ordered TiPtS3Te0.5Se0.5 in P1 / rev-vdW-DF2 (remark: doubtful: it includes the strain energy of another functional's geometry) / enthalpy of mixing ΔH_mix from the Cm end members TiPtS3Se and TiPtS3Te: -0.094 meV per atom